Calculated properties

Calculations on the gas-phase reaction SiMe3(SiH3) → SiMe3 + SiH3 with a collision-limit estimate on r2SCAN-D4//PBE0-D3(BJ) (remark: not checked against measurements) yield a log₁₀ of the upper-bound high-pressure-limit rate coefficient in s⁻¹ at 200 °C of -15.0, a log₁₀ of the upper-bound high-pressure-limit rate coefficient in s⁻¹ at 300 °C of -9.2 and a log₁₀ of the upper-bound high-pressure-limit rate coefficient in s⁻¹ at 400 °C of -5.1.
Calculations on the reaction AlMe2(OiPr) → AlC4H10O* + CH3* (AlMe2(OiPr) = isopropoxodimethylaluminium) at a full inhibitor layer of bis(dimethylamino)dimethylsilane (bound by SiMe2(NMe2)2 → SiC4H12N* + C2H6N*; 1.3 per nm²) on bare W(110) slab (1.48 nm² supercell, gas pressure 10 Pa) with transition-state theory on optB88-vdW//r2SCAN+rVV10 (remark: not checked against measurements; from a constrained structure, not a true saddle; the product can fall back, so it assumes a further step that takes 1 s; the top may be a constrained point on the way into the layer; with estimated vibrations) yield a log10 of net reaction events per site per second at 150 °C, disregarding competing reactions of -6.1, a log10 of net reaction events per site per second at 250 °C, disregarding competing reactions of -8.0 and a log10 of net reaction events per site per second at 350 °C, disregarding competing reactions of -9.2.
With r2SCAN + Landauer transport, we obtain for the Σ39 (111) twist grain boundary in fcc Rh (remark: this method missed its lab check) a RA of 0.293 fΩ m², an average electron reflection coefficient of 39.3 % and a ballistic Landauer conductance per unit area of 1.340 ×10¹⁵ S/m².
With r2SCAN+rVV10, we obtain for a β-Ga2O3(001) slab in vacuum (6 cation layers, bulk space group C2/m) (hkl for a 12.2 × 3.0 × 5.8 Å cell, 2×1 in-plane cell, +1 H2O per face per 37 Å²) (remark: not checked against measurements) an energy relative to the bulk β (C2/m) phase and free H2O at 0 K of 148.4 meV per cation.
With r²SCAN, we obtain for an N dangling bond (backed by three Ga) near the interface of Al2O3 on Al0.25Ga0.75N(0001) (1.0 Å into the Al0.25Ga0.75N from interface 2, the N face, (000-1), of Al0.25Ga0.75N against Al2O3, total charge 0, reaction: N• + H2 → N-H + H) (remark: one path at one site in one model; a doubtful saddle; no saddle lies above both ends; not checked against measurements) a reverse reaction barrier of 0.51 eV.
With HSE06 on r2SCAN geometries, we obtain for a Ga atom (neighbours O at 1.83, 1.86 and 1.87 Å; H at 1.60 Å; nearest metal In at 3.25 Å; 1.6 Å from the defect) at an O vacancy holding one H (charge -1; as H on metal; the missing O was bonded to 2 In, 1 Ga and 1 Zn; nearest metals Zn at 1.8 Å, In at 1.8 Å, Ga at 1.9 Å, In at 2.7 Å and Ga at 3.3 Å) in melt-quenched amorphous InGaZnO4 (quench rate 270 K/ps) (remark: such values missed their lab check; a learned potential made the glass; it may ionize in a larger cell; metals trap two of the electrons, and in HSE06 such forms are almost never as stable as charge +1; includes a lasting rearrangement of the glass) a ⁷¹Ga C_Q of 18.7 MHz and an electric field gradient asymmetry parameter of 0.55.
With r2SCAN+rVV10, we obtain for the etch step (*Ge)2GeF2 + HCl(g) → (*Ge)GeClF2 + *GeH (HCl breaking the Ge-Ge back bond; once the site has reacted with 1 HF) on Ge(100)-(2×1), with one H on each dimer atom (1.28 nm² cell) (remark: its k-points omit Γ, so the gap may be too wide) a highest occupied level of the slab relative to the vacuum level before reaction of -5.26 eV and an E_LUMO (slab, before reaction, vs. vacuum) of -3.79 eV.
Calculations on the (V(Si) + Cl(C)) complex in 4H-SiC (4H polytype, charge +1, spin 1, on the hexagonal site of Si and the quasi-cubic site of C, about Cs symmetry, nucleus: C with 3 Si at 1.83 to 1.84 Å, with the most spin, mean of 2 alike) with DD-PBE0 on HSE06 geometries yield a ¹³C isotropic hyperfine parameter a_iso of 53.4 MHz, a b(¹³C) (where A∥ = a + 2b) of 24.0 MHz and a spin-up minus spin-down electron count in the atom's Voronoi cell of 0.546 electrons.
Calculations on trisilylamine adsorbed on hydroxylated anatase TiO2(001), with 4.7 terminal OH per nm² (undissociated, 0.78 molecules/nm²) with HSE06-D3//r2SCAN+rVV10 (remark: not checked against measurements; the real surface's reconstruction is left out) yield an adsorption energy (negative if bound) of -1.00 eV.
Calculations on a free-standing (100) film of 6 cation layers cut from non-polar orthorhombic (Pbcn) HfO2 (indexed on a 4.9 × 5.7 × 5.2 Å cell, with 1 × (O replaced by 2 F) on each face per 30 Å² cell) with r2SCAN+rVV10 (remark: not checked against measurements) yield an effective coordination number in cation layer 1 from the surface, averaged over both faces of 5.2, an effective coordination number in cation layer 2 from the surface, averaged over both faces of 5.9 and an effective coordination number in cation layer 3 from the surface, averaged over both faces of 5.9.
With r2SCAN+rVV10, we obtain for an m-Hf0.5Zr0.5O2 (010) slab in vacuum (P21/c, 6 cation layers) (alternating Hf and Zr planes, 1 O per surface per 27 Å² cell replaced by 2 F each) (remark: not checked against measurements; the k-mesh can miss a band edge) an ionisation energy on the higher-vacuum-level side of 8.36 eV, an E_vac − E_VBM at the surface with the lower E_vac of 8.09 eV, a higher-vacuum-level-side electron affinity of 3.86 eV, an EEA on the low-vacuum-level side of the slab of 3.59 eV and a calculated E_gap (counting any surface states) of 4.50 eV.
With CCSD(T)//ωB97X-D3(BJ), we obtain for gaseous CoH2Cl (name: chlorodihydridocobalt) (remark: not checked against measurements) a first VDE of the corresponding monoanion of 3.49 eV.
Calculations on a regular Al-Sn bond near the interface of amorphous Al2O3 on SnO(001) (0.7 Å into the SnO from interface 1, total charge 0, reaction: Al-Sn + H2 → Al-H + H-Sn) with HSE06+D3(BJ) (remark: one path at one site in one model; the reactants have a lower arrangement; not checked against measurements) yield a barrier for the forward reaction of 2.69 eV and a ΔE_rxn of 2.37 eV.
With optB88-vdW//rev-vdW-DF2, we obtain for SiHI3 adsorbed on Si-terminated TiSi(210) (axes b < c < a) (remark: the same calculation in rev-vdW-DF2 missed its lab check; an adsorbate has partly split; some starts fell apart, so it may be short-lived) an adsorption energy E_ads (negative = bound) of -2.19 eV and a formation energy w.r.t. HI(g) + SiH4(g) + H2(g) of -4.26 eV.
Calculations on the gas-phase reaction InCl3(AsH3) → InCl3 + AsH3 with ωB97M(2)//PBE0-D3(BJ) (remark: this method missed its lab check) yield a reaction enthalpy for bond cleavage at 298 K of 58.1 kJ mol⁻¹.
Calculations on the COH–NiSi(010) adsorption system (nickel/silicon surface termination, Miller indices in the b < a < c setting) with r2SCAN+rVV10//rev-vdW-DF2 (remark: the same calculation in rev-vdW-DF2 missed its lab check) yield a formation energy w.r.t. CH4(g) + H2O(g) + H2(g) of 1.88 eV.
Calculations on the (V(O) + V(O)) complex in α-Al2O3 (space group R-3c, rhombohedral) (spin-1/2 center with charge +1 and approximate inversion symmetry (Ci)) with PBEsol on HSE06 geometries yield a total aluminum spin population of 0.70 electrons and a total oxygen spin population of 0.30 electrons.
With PBEsol ΔSCF on r2SCAN+rVV10 geometries, we obtain for a C atom (bonded to 2 H, C and S) of intact adsorbed BuSH on bare, unpassivated (100) TiN (coverage 0.86 × 10¹⁴ cm⁻²) (remark: its lab check passed, but had no case like this; the hole is probably overscreened in this small cell) a C 1s core-level binding energy (CLBE, Fermi-level reference, aligned to one measured peak) of 286.39 eV.
Calculations on tetragonal tantalum arsenide (TaAs) (space group I41md, tetragonal) with RPBE on rescaled r2SCAN geometries (remark: not checked against measurements) yield a bulk Sharvin conductance per unit area in the [110] direction at 300 K of 0.0436 ×10¹⁵ S/m².
With r2SCAN+rVV10, we obtain for the etch step *NH + HF(g) → F (on 1 Ga) + *NH-H (HF splitting its H-F bond; once the site has reacted with 1 HF) on bare GaN(10-10) (0.99 nm² cell) (remark: not checked against measurements) an energy change on adsorption of the intact reactant (negative if bound) of -1.27 eV and a reaction energy from separated reactants to product of -1.43 eV.
Calculations on a pair of neutral Ni and Sb atoms in vacuum (energies in the center-of-mass system, collision at zero impact parameter, lowest state found) with scalar-relativistic ωB97M-V (remark: not checked against measurements) yield a distance of closest approach at 1000 eV of 0.623 Å and a distance of closest approach at 3000 eV of 0.4498 Å.
With r2SCAN + Boltzmann transport with a constant mean free path, we obtain for Ba3Pt4Al4 (space group Cmcm) (r2SCAN structure, axes b < a < c) (remark: this method missed its lab check; the bands' parts of the mean Hall coefficient nearly cancel, so unequal scattering could change even its sign) an apparent carrier density 1/(e·abs(⟨RH⟩)) at 295 K of 1.74 ×10²² cm⁻³ and a 295 K Hall mobility per nm of MFP of 1.28 cm²/(V s).
Calculations on t-ZrO2:Sr (P42/nmc) with 3.12% Sr on the cation sublattice and 1.56% charge-compensating V_O on the O sublattice (in-plane lattice fixed to the polar phase's (001) plane at -3% biaxial strain, most stable orientation of this phase, one Zr31SrO63 special quasirandom structure) with r2SCAN+rVV10 (remark: not checked against measurements) yield a shortest pseudocubic lattice parameter of 4.914 Å, a length of the middle pseudocubic axis of 5.123 Å and a longest pseudocubic lattice constant of 5.253 Å.
With HSE, we obtain for an O vacancy with added H near the interface of amorphous SiO2 on amorphous InGaZnO4 (model 2) (6.6 Å into the amorphous InGaZnO4 from interface 1) (remark: one site in one model; the passivant doesn't stay bonded at the defect) a total spin moment in charge state +2 of 1 μB, a distance from the H atom to its nearest bonded neighbor, O, in the +2 charge state of 1.02 Å, an atomic charge of H in the intrinsic atomic orbital basis, charge state +2 of 0.37 e and a largest Hirshfeld atomic magnetic moment, on Ga, in charge state +2 of 0.33 μB.
Calculations on a pair of neutral Br and Re atoms in vacuum (spin treatment: unrestricted, state: lowest found) with scalar-relativistic MP2 (remark: less sure, as one determinant describes the pair poorly; unlike r2SCAN's) yield a twice the total spin projection (2S_z) at 2.2 Å of 6.
With r2SCAN+rVV10, we obtain for the added Zr atom (originally bonded to 6 F) carrying 2 C2H5 (the surface has 2 F fewer) on β-ZrF4(100) with one added ZrF4 unit (1.54 nm² cell) a Bader charge of the Zr atom of 2.40 e, a total ligand charge from Bader analysis of -0.74 e, an outward displacement of the Zr atom of 0.04 Å, a length of the shortest bond between Zr and a surface atom of 2.11 Å and a remaining back-bond count of the Zr atom to the surface of 4.
Calculations on a freestanding HfO2 membrane with (001) faces and 6 cation layers, derived from the polar oIII polymorph (Pca2_1) (polar c axis, 1×2 cell, 2 OH⁻ on the P+ face and 2 H⁺ on the P− face, 2 Lu_Hf + 1 V_O per 52 Å² cell, Lu in the outermost cation layer of the P− face) with one-shot HSE06 on r2SCAN+rVV10 orbitals and geometries (remark: the same calculation in r2SCAN+rVV10 missed its lab check) yield a segregation energy from the film's middle (negative if favorable) of -0.04 eV per Lu.
With r²SCAN, we obtain for a single Cu interstitial in borosilicate glass containing four B per 15 Si atoms (q = -1, ensemble mean over amorphous models, lowest-energy site in each) (remark: this method missed its lab check; the glass is a bond-switching model) a shortest Cu–X distance (X = any atom) of 2.06 Å.
Calculations on the gas-phase reaction Al(CH3O)(CH3)2 → Al(CH3)2 + CH3O with ωB97M(2)//PBE0-D3(BJ) (remark: not checked against measurements) yield a molar enthalpy of reaction at 298 K of 489.6 kJ mol⁻¹.
With HSE06+rVV10 on r2SCAN+rVV10 geometries, we obtain for one Hf atom on free-standing monolayer 1H-MoS2 with one Mo vacancy (remark: the same calculation in r2SCAN+rVV10 missed its lab check) an adsorption energy at the most stable site, relative to the isolated atom (positive = bound) of 15.41 eV and an energy relative to an adatom on the pristine sheet at its deepest site of -12.78 eV.
Calculations on Ru on S's site in free-standing monolayer 2H-MoS2 with HSE (remark: a hybrid suits the metal reservoir poorly; not checked against measurements) yield a formation energy when neutral (from hcp Ru and α-S) of 4.18 eV.
With rev-vdW-DF2, we obtain for IrF adsorbed on N-precovered Ir(211) with 3.7 N atoms per nm² (periodic surface cell of 1.09 square nanometres) a Bader charge on the adsorbate (net) of -0.15 e, an adsorbate-induced work function change of 0.24 eV and a largest harmonic frequency of the adsorbed species of 596 cm⁻¹.